tetragonal CuGaAl in P4/nmm, no. 129 by r2SCAN meta-GGA => resistivity times mean free path, ρλ (along c) 10.03 10⁻¹⁶ Ω m²
trigonal VTaP2 in P-3m1, no. 164 by r2SCAN meta-GGA => resistivity times mean free path, ρλ (along c) 17.46 10⁻¹⁶ Ω m²
tetragonal SrAg2Au2 in I4/mmm, no. 139 by r2SCAN meta-GGA => resistivity times mean free path, ρλ (along c) 9.887 10⁻¹⁶ Ω m²
tetragonal LaNi2P2 in I4/mmm, no. 139 by r2SCAN meta-GGA => resistivity times mean free path, ρλ (along c) 12.90 10⁻¹⁶ Ω m²
hexagonal Ti2PtPdGa2 in P-6m2, no. 187 by DFT (PBEsol) => resistivity times mean free path, ρλ (along c) 4.822 10⁻¹⁶ Ω m²
tetragonal BaHfRuAs2 in I-4m2, no. 119, constrained to the BaTaRuAs2 lattice by r2SCAN meta-GGA => resistivity times mean free path, ρλ (along c) 80.36 10⁻¹⁶ Ω m²
tetragonal AgLaSn in P4/nmm, no. 129 by DFT (PBEsol) => resistivity times mean free path, ρλ (along c) 58.60 10⁻¹⁶ Ω m²
Ba3Mg2 in P-3m1 by DFT (PBEsol) => resistivity times mean free path, ρλ (along c) 24.48 10⁻¹⁶ Ω m²